First-principles data

compound  space group  system  theory  nuclear quadrupole coupling constant (NQCC) of gallium-69 [MHz]  net unpaired spin inside the atomic Voronoi polyhedron [electrons]
wurtzite GaN  P63mc  As on N's site next to P on N's site, charge +1, spin 1/2, about C1 symmetry, nucleus: Ga with 3 N at 1.92 Å and 1 As at 2.35 Å, 2.35 Å from the atom with the most spin  DD-PBE0 on HSE06 geometries  30.4  0.069